{"formula": "Na2CoO3", "sg": "Cc, #9", "xc": "r2SCAN meta-GGA", "formation energy from the elements [eV atom⁻¹]": -1.4}
{"formula": "YScO3", "sg": "C2/m", "xc": "r2SCAN meta-GGA", "mean atomic volume [Å³/atom]": 15}
{"formula": "MgSnP2", "sg": "I-42d, #122", "xc": "DFT (PBE)", "density ρ [g/cm³]": 3.33, "signed distance to the hull of all other phases (positive above) [meV/atom]": 8, "atomization energy per atom [eV atom⁻¹]": 3.24}
{"formula": "calcium metaborate (CaB2O4)", "sg": "C2, #5", "xc": "r2SCAN meta-GGA", "total magnetic moment per atom [μ_B/atom]": 0.0}
{"formula": "K2Mg3SiP4", "sg": "C222", "xc": "r2SCAN meta-GGA", "formation energy from the elements [eV atom⁻¹]": -0.7}
{"formula": "Mg(ClO4)2·4H2O", "sg": "C2/m, #12", "lab value": "Mg(ClO4)2(H2O)4 (phase not stated): formation enthalpy = -439.1 kcal/mol (298 K)", "xc": "r2SCAN+rVV10", "formation energy from the elements [eV atom⁻¹]": -0.9}
{"formula": "BaCu2TiSe4", "sg": "Pma2", "xc": "HSEsol", "mean atomic volume [Å³/atom]": 26}
{"formula": "P3O4F5", "sg": "Cm, #8", "xc": "r2SCAN+D4", "formation energy from the elements [eV atom⁻¹]": -2.4}
{"formula": "EuIF", "sg": "P4/nmm, #129", "xc": "r2SCAN meta-GGA", "remark": "the magnetic order is undecided", "largest local moment [Bohr magnetons]": 6.78, "volume magnetization μ_0M [T]": 1.00, "energy gain of the FM state over the most stable alternative spin configuration [meV per magnetic atom]": 0.0}
{"formula": "TiW2O6", "sg": "P42/mnm", "xc": "HSE06 hybrid DFT", "calculated band-gap energy [eV]": 0.0}
{"formula": "Rb2BeSiS4", "sg": "C2, #5", "xc": "DFT (PBE)", "total magnetic moment per atom [μ_B/atom]": 0.0}
{"formula": "RbCuC2", "sg": "P63/mmc", "xc": "HSE06 hybrid DFT", "formation energy from the elements [eV atom⁻¹]": 0.3}
{"formula": "Cs2Np3O11", "sg": "P4mm", "xc": "r2SCAN meta-GGA", "density ρ [g/cm³]": 6.40, "signed distance to the hull of all other phases (positive above) [meV/atom]": 27, "atomization energy per atom [eV atom⁻¹]": 5.52}
{"formula": "defect chalcopyrite manganese gallium selenide", "xc": "r2SCAN meta-GGA", "formation energy from the elements [eV atom⁻¹]": -0.8}
{"formula": "Pb2TeBr2", "sg": "R-3m, #166", "xc": "rev-vdW-DF2", "total magnetic moment per atom [μ_B/atom]": 0.0}
{"formula": "Ta4VSi3", "sg": "I4/mcm, #140", "xc": "DFT (PBE)", "formation energy from the elements [eV atom⁻¹]": -0.6}
{"formula": "Y3Mg2CoSi3", "sg": "Amm2, #38", "xc": "r2SCAN meta-GGA", "mean atomic volume [Å³/atom]": 20}
{"formula": "NiOsO4", "sg": "P2/c, #13", "case": "transition: Curie", "xc": "r2SCAN linear response", "θ_CW (linear response) [K]": -454, "magnon bandwidth from linear-response theory [meV]": 285}
{"formula": "CsInBr3", "sg": "I4/m, #87", "xc": "HSE06 hybrid DFT", "calculated lowest direct bandgap [eV]": 1.96}
{"formula": "Mg2HfTiN4", "sg": "R-3m", "xc": "HSE06 hybrid DFT", "calculated lowest direct bandgap [eV]": 2.57, "density ρ [g/cm³]": 6.57, "signed distance to the hull of all other phases (positive above) [meV/atom]": 39}
{"formula": "CsKTc2N4", "sg": "I-4", "xc": "r2SCAN meta-GGA", "total magnetic moment per atom [μ_B/atom]": 0.0}
{"formula": "RbLaO2", "sg": "R-3m, #166", "xc": "r2SCAN+rVV10", "total magnetic moment per atom [μ_B/atom]": 0.0}
{"formula": "Li2CoSiO4", "sg": "Pna21", "xc": "r2SCAN+U", "formation energy from the elements [eV atom⁻¹]": -2.4}
{"formula": "FrRbHfF6", "sg": "R3", "xc": "DFT (PBEsol)", "total magnetic moment per atom [μ_B/atom]": 0.0}